Calculated properties

the aqueous reaction NH2OH + SiH(OH)2(SiH3) → SiH(OH)2(ONH2) + SiH4, undissociated molecules at 1 mol/L in pure water, no explicit solvent | DLPNO-CCSD(T)/CBS//B3LYP-D4 plus ωB97M-V/SMD solvation (remark: checked against only a few measurements) | Gibbs energy of reaction at 25 °C -115.5 kJ/mol